Computed values

formula  symmetry  case  functional  remark  result
gallium nitride  -  In–vacancy complex (In_Ga–V_N), M_tot = 0 μ_B at q = +1, M_tot = 1 μ_B at q = 0  HSE06 hybrid DFT  -  offset ΔQ of the potential energy curve minima for charge states +1 and 0 2.62 amu^½ Å; maximum atomic displacement between charge states +1 and 0 0.14 Å
zinc blende Al₀.₆₇Sc₀.₃₃N co-doped with 2.08% Ca and 2.08% Hf on the cation sites  -  unstressed, disorder represented by a single Al₃₀Sc₁₆HfCaN₄₈ quasirandom cell  r2SCAN+rVV10  -  mean atomic charge of Al from Bader analysis 2.48 e; mean atomic charge of Sc from Bader analysis 1.86 e; mean atomic charge of Ca from Bader analysis 1.41 e; mean atomic charge of Hf from Bader analysis 2.30 e; mean atomic charge of N from Bader analysis -2.25 e
gaseous GaO(OH)  -  name: hydroxooxogallium  B2GP-PLYP-D3(BJ)//ωB97X-D3(BJ)  not checked against measurements  vertical ionisation energy (VIE) 10.29 eV; adiabatic ionization energy 10.06 eV; VEA 0.57 eV; adiabatic electron affinity Eea 1.17 eV
gaseous PHCl  -  name: chlorohydridophosphorus  binary-encounter-Bethe (BEB) theory on Hartree-Fock orbitals with an ωB97M-V threshold  not checked against measurements  peak total electron-impact ionisation cross-section 7.13 Å²; electron energy E_max at peak ionization cross section 64 eV
gaseous LaEtCl2  -  name: dichloro(ethyl)lanthanum  PBE0-D3(BJ)//ωB97X-D3(BJ)  not checked against measurements  vertical ionisation energy (VIE) 8.49 eV; adiabatic ionization energy 7.52 eV; VEA 0.85 eV; adiabatic electron affinity Eea 0.98 eV; E(neutral) − E(anion) at the anion's equilibrium geometry 1.22 eV
amorphous InGaZnO4 of low density (5.53 g/cm³)  -  O atom (neighbours Ga at 1.84 Å (which has 4 O), In at 2.10 Å (4 O), In at 2.14 Å (4 O); 3.48 Å from the defect) at an O vacancy (charge 0; the missing O was bonded to 3 In and 1 Zn; nearest metals In at 1.7 Å, Zn at 2.0 Å, In at 2.5 Å, In at 2.9 Å and In at 2.9 Å)  HSE06 on r2SCAN geometries  such values missed their lab check; a learned potential made the glass  electric quadrupole coupling constant C_Q of the O-17 nucleus 5.78 MHz; asymmetry parameter η of the electric field gradient tensor 0.24
bare Pt(111)  -  C atom (in C5H5; bonded to H and 2 C, and to Pt of the surface; one of 5 alike) of the adsorbed product of the step RuCp2 → Ru(C5H5)* + C5H5*, coverage 0.94 per nm²  r2SCAN ΔSCF on r2SCAN+rVV10 geometries  its lab check passed, but had no case like this; the program warned about the relaxation's electronic state; the product may have lower forms  C 1s binding energy (referenced to the Fermi level, calibrated to one measured line) 284.35 eV
junction of two fcc Cu(111) electrodes with 3 H atoms per nm² between them  -  stacking from bottom to top, close-packed rows parallel, leads aligned  RPBE  the same calculation in r2SCAN missed its lab check; an idealized interface  W_sep (weakest cleavage plane) 1.95 J m-2
gaseous AsH(vinyl)  -  name: hydrido(vinyl)arsenic  ωB97X-D3(BJ)  -  As partial atomic charge (Hirshfeld) 0.10 e; Hirshfeld charge on the terminal H atom bonded to the central As -0.03 e; Hirshfeld group charge q(CH=CH₂) -0.07 e; Hirshfeld Nα − Nβ for the As atom 0.79; integrated spin density on the monoatomic H ligand of the central As (Hirshfeld partitioning) 0.02; Hirshfeld spin population of the vinyl group 0.18
the gas-phase reaction ZrCl4(NCMe) → ZrCl4 + MeCN  -  NCMe: acetonitrile  a collision-limit estimate on ωB97M-V//PBE0-D3(BJ)  not checked against measurements  log10 k∞ (s⁻¹), upper bound, 200 °C 9.5; log10 k∞ (s⁻¹), upper bound, 300 °C 10.9; log10 k∞ (s⁻¹), upper bound, 400 °C 11.8
gas-phase reaction HfCpCl3 + Si(O)(OSiH3)2 → Hf(OSi(OSiH3)2(cyclo[CHCHCHCHCH]))Cl3  -  second reactant: a molecular model of a silanone, which is an Si=O; surface modeled: silica  ωB97X-D3(BJ)  the new group bends back onto the metal, which a surface may not allow  entropy change of the reaction at 298 K and 1 bar -198.6 J/(mol K); ΔZPE of reaction 3.2 kJ/mol
the gas-phase reaction Mo(N(CH3)2)4 + cyclo[CH2SiH2CH2SiH2] → Mo(CH2SiH2CH2SiH2N(CH3)2)(N(CH3)2)3  -  second reactant: a molecular model of a carbosilane ring of two Si; surface modeled: a low-k organosilicate  transition-state theory with Eckart tunneling on PW6B95-D3(BJ)//ωB97X-D3(BJ)  not checked against measurements; another of the model's groups binds in the highest saddle, which may lie too low  log10 of the bimolecular rate constant in cm³/(molecule·s) at 100 °C (high-pressure limit) -23.0; log10 of the bimolecular rate constant in cm³/(molecule·s) at 200 °C (high-pressure limit) -21.6; log10 of the bimolecular rate constant in cm³/(molecule·s) at 300 °C (high-pressure limit) -20.7; log10 of the bimolecular rate constant in cm³/(molecule·s) at 400 °C (high-pressure limit) -19.9
splitting of surface-bound CHNH₂ into surface-bound CHNH and one hydrogen adatom on the molybdenum/silicon-terminated (110) face of tetragonal MoSi₂  -  -  rev-vdW-DF2  this method missed its lab check  reaction barrier measured from the adsorbed reactant 0.94 eV
NHN(a) → N₂(a) + H(a) on the Mo(321) facet  -  -  r2SCAN+rVV10//rev-vdW-DF2  the same calculation in rev-vdW-DF2 missed its lab check  reaction barrier measured from the adsorbed reactant 0.62 eV
short-circuited IrO₂(101)/wz-GaN(0001)/IrO₂(101) heterostructure with each electrode terminated by its O plane  -  8 cation monolayers, rutile-phase IrO₂ epitaxially strained to the film, monodomain  r2SCAN+rVV10  the same calculation in HSE06 missed its lab check; the electrode is strained by up to 5.6%; an interface reacted; in GaN, electron barriers came out too high and hole barriers too low  electron Schottky barrier height with polarization pointing away from the interface 0.82 eV; conduction-band offset from the electrode Fermi level (P toward the interface) 1.45 eV; Schottky barrier for holes ΦBp (P away from the contact) 1.51 eV; φBp at the interface where P points from the film into the electrode 0.87 eV
amorphous oxide of In and Zn in the atomic ratio 1:2  -  H that isn't a hydroxyl's at interstitial H (charge 0; with a neutral H atom or a hole on O)  HSE06 on r2SCAN geometries  a learned potential made the glass; such forms are almost never the stable ones; some sites aren't minima in HSE06; most sites ionize in HSE06  average isotropic ¹H HFCC for 12 sites 791 MHz; ¹H hyperfine Fermi contact term (minimum over 12 sites) 486 MHz; max. a_iso(¹H) over 12 sites 1210 MHz; 1σ dispersion in the isotropic part of the ¹H hyperfine tensor over 12 sites 180 MHz; isotropic ¹H hyperfine coupling (mean over the 4 sites where it's bonded to 1 In and 1 Zn) 801 MHz; isotropic ¹H hyperfine coupling (mean over the 4 sites where it's bonded to 2 Zn) 652 MHz
first transition state in the aqueous cleavage of the Si-O bond of Si(OH)2(O⁻)-OSiH3 (a cluster model of SiO2 in an alkali) by OH⁻  -  3 further explicit waters, etchant at 1 mol/L, associative path; at this point: Si-O forms  B3LYP-D4/C-PCM  continuum solvation is poor at so high a charge  Si–O distance to the leaving group 1.721 Å; magnitude of the imaginary wavenumber 207 cm⁻¹; length of the forming Si–O bond 2.293 Å; attack angle relative to the bond to the leaving group 169 deg
antipolar orthorhombic (Pbca) HfO2 with La on 12.5% of the cation sites and compensating vacancies on 3.12% of the O sites  -  stress-free, one quasi-random Hf28La4O62 cell  r2SCAN+rVV10  -  CN_eff(La) 7.0; mean bond length at La sites 2.419 Å; CN_eff(Hf) 6.5; mean bond length at Hf sites 2.128 Å; CN_eff(O) 3.2; mean bond length at O sites 2.139 Å
α-cristobalite SiO2(101) with 4.9 single silanols per nm², then modified (added HCl: 1.2 per nm²)  -  recoil ejection of Cl from the surface, kick along the outward normal to the Cl atom, which has no covalent bonds to the surface and is outermost, 1.63 nm² cell at 0 K, one trajectory after a recoil of 6.161 eV  r2SCAN molecular dynamics  -  out-of-plane kinetic energy of the chlorine atom at 8.8 fs 5.81 eV; out-of-plane kinetic energy of the chlorine atom at 19.3 fs 5.08 eV; out-of-plane kinetic energy of the chlorine atom at 28.3 fs 4.50 eV; out-of-plane kinetic energy of the chlorine atom at 38.8 fs 3.96 eV; out-of-plane kinetic energy of the chlorine atom at 49.3 fs 3.55 eV; out-of-plane kinetic energy of the chlorine atom at 61.3 fs 3.19 eV
amorphous In-Ga oxide (In:Ga = 1:1)  -  O atom (bonded to 2 In and 2 Ga; 2.73 Å from the defect) at an O vacancy holding one H (charge -1; as H on metal; the missing O was bonded to 3 In and 1 Ga; nearest metals In at 2.0 Å, Ga at 2.1 Å, In at 2.2 Å, In at 2.4 Å and Ga at 3.2 Å)  HSE06 on r2SCAN geometries  such values missed their lab check; a learned potential made the glass; it may ionize in a larger cell; metals trap two of the electrons, and in HSE06 such forms are almost never as stable as charge +1  electric quadrupole coupling constant C_Q of the O-17 nucleus -1.89 MHz
bilayer of MoSSe (S-Mo-Se from the bottom) in AbA CaC stacking  -  stacking listed bottom to top, anions in uppercase  HSE06 on r2SCAN+rVV10 geometries  not checked against measurements  calculated VBM–CBM gap 1.20 eV
amorphous TiO2 with 4.1 OH per nm²  -  reaction O-H* + Hf(OtBu)4 → O-Hf(OtBu)3* + tBuOH (Hf(OtBu)4 = tetrakis(tert-butoxo)hafnium), 1.46 nm² cell, gas at 10 Pa  transition-state theory on ωB97M-V//r2SCAN+rVV10  r2SCAN+rVV10 missed its lab check on sticking probabilities; an upper limit; crowded by its periodic images; no saddle was found; one patch of a glass that a learned potential made; the path is probably at a poor site  log10 of the net turnover frequency in s⁻¹ at 150 °C, neglecting competing reactions 3.9; log10 of the net turnover frequency in s⁻¹ at 250 °C, neglecting competing reactions 4.0; log10 of the net turnover frequency in s⁻¹ at 350 °C, neglecting competing reactions 4.0; log10 of the net turnover frequency in s⁻¹ at 450 °C, neglecting competing reactions 4.0
Al₂O₃ on In₀.₅Ga₀.₅As(001) with As termination  -  Ga atom (bonded to 1 O at 1.93 Å and 3 As at 2.43 to 2.61 Å; bonded to the added O; 2.1 Å into the In0.5Ga0.5As from the interface) at O on As's site with added H (charge +2; 3.0 Å into the In0.5Ga0.5As from the interface) in a stack  r2SCAN ΔSCF on HSE06 geometries  atoms' shifts narrowly missed their lab check; one small model of the interface; the alloy is an ordered stand-in; a final state kept from drawing electrons into an empty level  Ga 2p chemical shift relative to the same atom in the absence of the defect 0.62 eV
amorphous oxide of In and Zn in the atomic ratio 1:3  -  O atom (bonded to 2 In and 2 Zn; 3.08 Å from the defect) at an O vacancy (charge +2; the missing O was bonded to 2 In and 2 Zn; nearest metals Zn at 1.8 Å, Zn at 2.4 Å, In at 2.6 Å, Zn at 2.6 Å and In at 2.7 Å)  r2SCAN meta-GGA  not checked against measurements; a learned potential made the glass; without the cell's charged background, about 0.2 eV higher per unit of positive charge; with the core hole its sign may differ  initial-state ΔBE(O 1s) vs. the O mean in the defect-free film -0.23 eV; initial-state O 1s core-level shift (CLS) from the same atom's binding energy in the pristine structure 0.07 eV
an isolated pair of neutral As and Sb atoms  -  lowest electronic state found  scalar-relativistic r2SCAN  -  energy of the HOMO with the atoms 0.7 Å apart -2.35 eV; energy of the HOMO with the atoms 0.8 Å apart -2.42 eV; energy of the HOMO with the atoms 0.9 Å apart -2.74 eV; energy of the HOMO with the atoms 1 Å apart -3.17 eV; energy of the HOMO with the atoms 1.1 Å apart -3.60 eV; energy of the HOMO with the atoms 1.2 Å apart -4.03 eV
H-terminated Si₀.₅Ge₀.₅(100)-(2×1) with one H per dimer atom  -  etch step (*Ge)SiH3 → *GeH + SiH2(g) (SiH2 leaving; once the site has reacted with 2 H2), at the Si initially coordinated to three H (1.48, 1.48, 1.49 Å) and one Ge (2.39 Å), cleavage of its 1.48 and 2.39 Å bonds, 1.22 nm² surface cell  HSE06-D3(BJ)//r2SCAN+rVV10  r2SCAN+rVV10 missed its lab check on barriers; a lower path may exist; may include the relief of strain in an etched pit; no saddle was found; one random arrangement of the alloy  activation barrier 3.02 eV
gas-phase DEA reaction MoF₂(NH₂) + e⁻ → MoF(NH₂) + F⁻  -  -  CCSD(T)//ωB97X-D3(BJ)  not checked against measurements  reaction threshold energy from thermochemistry at 0 K 2.12 eV
gas-phase DEA reaction AlHBr + e⁻ → AlH + Br⁻  -  -  r2SCAN-D4//ωB97X-D3(BJ)  not checked against measurements  reaction threshold energy from thermochemistry at 0 K 0.02 eV
cubic zirconium nitride  #225  substitutional Cu impurity at the N site (Cu_N), chemical potentials bounded by the elemental phases or spontaneous vacancy formation, competing compounds not considered  RPBE on r2SCAN geometries  not checked against measurements  defect formation energy of dissolved Cu, Zr-rich chemical potentials, bulk Cu reference 2.45 eV; defect formation energy of dissolved Cu, N-rich chemical potentials, bulk Cu reference 4.42 eV
amorphous oxide of Ga and Zn in the atomic ratio 5:1  -  O atom (bonded to 2 Ga and 2 Zn at 1.91 to 2.06 Å), pristine, quenched model 2  r2SCAN with semicore states  such values missed their lab check; a learned potential made the glass  electric quadrupole coupling constant C_Q of the O-17 nucleus 3.14 MHz
non-crystalline In₂O₃  -  O atom (bonded to 4 In; 3.66 Å from the defect) at an O vacancy holding one H (charge +1; as H on metal; the missing O was bonded to 3 In; nearest metals In at 1.6 Å, In at 2.2 Å, In at 2.4 Å, In at 3.1 Å and In at 3.8 Å)  HSE06 on r2SCAN geometries  such values missed their lab check; a learned potential made the glass; includes a lasting rearrangement of the glass  electric quadrupole coupling constant C_Q of the O-17 nucleus 3.27 MHz
a-Al₂O₃ (7.2 OH/nm²) after the reaction O-H* + Ru(EtCp)2 → O-Ru(EtCp)* + EtCpH  -  reaction Ru(EtCp)* + H2 → RuH(EtCp)* + H* (with that H on an atom that held the fragment), in-plane cell area 1.11 nm²  ωB97M-V//r2SCAN+rVV10  not checked against measurements; one patch of a glass that a learned potential made; the slab has a lower form  ETS relative to the separated reactants 0.82 eV; reaction energy to the adsorbed products, relative to the separated reactants 0.05 eV